SH elimination from gaseous Sn(SH)₂⁺ yielding Sn(SH)⁺ by ωB97M-V//ωB97X-D3(BJ) (remark: not checked against measurements) → dissociation energy at 0 K 1.28 eV
the gas-phase dissociation AlH(nPr)⁺ → AlH⁺ + nPr by ωB97M-V//ωB97X-D3(BJ) (remark: not checked against measurements) → dissociation energy at 0 K 3.74 eV
the gas-phase dissociation MoF4Cl2⁻ → MoF3Cl2⁻ + F by ωB97M-V//ωB97X-D3(BJ) (remark: not checked against measurements) → dissociation energy at 0 K 4.01 eV
CCl₃Br⁻(g) → CCl₂Br⁻(g) + Cl(g) by ωB97M-V//ωB97X-D3(BJ) (remark: not checked against measurements) → dissociation energy at 0 K 2.23 eV